First-principles data

At the PBEsol level, Li₂BaSrP₂ (P3̄m1) shows a hole effective mass m_h* harmonically averaged over directions of 0.233 m_e, a modulus of rigidity (Hill average) of 34.29 GPa, a VRH Young's modulus of 82.12 GPa, a single-crystal elastic constant C11 of 98.05 GPa and a single-crystal elastic constant C12 of 19.70 GPa.
At the PBEsol level, PbCd₃TeSSe₂ (Cm) (cell parameters taken from PbZn₃TeSSe₂) (remark: doubtful: a control may not isolate what it is meant to, or may not be quite as described) shows an average high-frequency dielectric constant of 10.61.
According to PBEsol, Ag₃PS₄ (Pmn2₁) ((100) plane strained biaxially by -0.5%) (remark: without LO-TO splitting) has an ω_max(Γ) of 522 cm^-1.
According to LDA, Y₄Ga₃Si (Cm) has a mean density of states in a window of roughly ±0.4 eV centred on E_F of 0.727 states/eV per atom and an energy relative to the composition-weighted average of YGa and YSi in their Cmcm forms of -11.39 meV/atom.
According to HSE06, Al₂AsSb (Pmn2₁) (at a pressure of 3 GPa) has a calculated bandgap energy of 1.38 eV.
According to PBEsol, Mn₃Ni₂ (Immm) has a polycrystalline longitudinal sound velocity of 6.513 km/s, an aggregate shear-wave velocity V_S of 3.247 km/s and a Debye temperature Θ_D from the average sound velocity of 496.4 K.
At the r2SCAN level, Rh₄NiPtAl₆ (I4/mmm) shows a V/N of 13.2 A^3/atom.
According to OFR2, W₅Cu (Cmmm) has a calculated bandgap energy of 0.00 eV.
According to LDA, BiSb₃S₆ (Cm) has a V/N of 23.8 A^3/atom.
According to optB88-vdW, Pb₃Zn₃Te₅Se (Cm) has a V/N of 33.5 A^3/atom.
According to PBEsol, ZnCd3S2Te2 (Fmm2) has an enthalpy of formation of -0.49 eV/atom.
According to PBEsol, NbGa (Cmcm) (-1.5% (010) biaxial strain, out-of-plane dimension fixed) (remark: without LO-TO splitting) has an ω_max(Γ) of 322 cm^-1.
According to r²SCAN+D3(BJ), CaSc₂O₄ (Fd3̄m) has a static dielectric constant of 15.8.
At the MACE-MPA-0 (machine-learned potential) level, Ag₆In (C2/m) shows a V/N of 18.6 A^3/atom.
At the HSE06 level, Cd₄Bi (P3̄m1) shows an enthalpy of formation of 0.06 eV/atom.
According to LDA, SnGe (P3m1) (at 3 GPa) has a lowest ω_opt(Γ) (< 0 if imaginary) of 35.62 cm^-1.
According to r²SCAN+D3(BJ), AlGa₃P₄ (Amm2) has a V/N of 21.1 A^3/atom.
At the r2SCAN level, Cd4SSe3 (Pmmm) (on the lattice of Sn4SSe3) (remark: without LO-TO splitting) shows an ω_max(Γ) of 158 cm^-1.
At the HSE06+BSE level, Na₂BaSnCl₆ (R3) (cell parameters taken from Na₂SrSnCl₆) shows a binding energy E_bind of the lowest momentum-direct exciton of 0.884 eV, an energy of the first bright exciton of 3.864 eV and a n_BSE(589 nm) of 2.037.
According to PBEsol, TaPd₆Sb (P4/mmm) has a single-crystal elastic constant C33 of 288.1 GPa, a single-crystal elastic constant C44 of 97.79 GPa, a Voigt-Reuss-Hill Poisson ratio ν_VRH of 0.335, a polycrystalline longitudinal sound velocity of 4.830 km/s, an aggregate shear-wave velocity V_S of 2.404 km/s and a Debye temperature Θ_D from the average sound velocity of 322.5 K.
According to PET-MAD-S 1.6 (machine-learned potential), Ag₂HfCl₆ (R3̄) has a lowest ω_opt(Γ) (< 0 if imaginary) of 38.56 cm^-1.
At the r2SCAN level, IrRhAl₄ (C2/m) shows a calculated bandgap energy of 0.00 eV.
According to HSE06, RbAcS₂ (P6₃/mmc) has a lowest ω_opt(Γ) (< 0 if imaginary) of 27.70 cm^-1.
According to PET-OMat-S (machine-learned potential), B2PAs (P-4m2) (at 8 GPa) has a V/N of 12.2 A^3/atom.
According to PET-MAD-S 1.6 (machine-learned potential), AuRhO₂ (P6₃/mmc) has a lowest ω_opt(Γ) (< 0 if imaginary) of 49.98 cm^-1, an average κ_L at room temperature of 76.65 W/mK, a lattice thermal conductivity κ_⊥ (normal to c) at room temperature of 81.56 W/mK, a lattice thermal conductivity parallel to c (300 K) of 66.82 W/mK and a κ_l,avg (300 K, no isotope scattering) of 76.76 W/mK.
At the LC-ωPBE level, CsRbPdCl4 (Pmmm) shows a V/N of 35.9 A^3/atom.
According to LDA, Sc2InGaN4 (C2/m) has a calculated smallest valence-to-conduction band gap at the same k-point of 1.692 eV.
According to RPA@r²SCAN, rhombohedral MoS₂ has an enthalpy of formation of -1.04 eV/atom. As measured, MoS2 (P63/mmc) has a formation enthalpy of -64.96 kcal/mol.
At the PBEsol level, Li3TaTe4 (P-43m) shows a static dielectric constant of 5.2.
According to PBEsol, InGa₂AlAs₄ (Pmm2) ((001) plane strained biaxially by +1.6%) has a lowest ω_opt(Γ) (< 0 if imaginary) of 53.30 cm^-1.
According to PBEsol, Li3Ga (Fm-3m) (-3.6% biaxial strain in the (110) plane) has a V/N of 14.6 A^3/atom.
According to HSE06, InGa₃P₄ (Pm) has a V/N of 21.7 A^3/atom.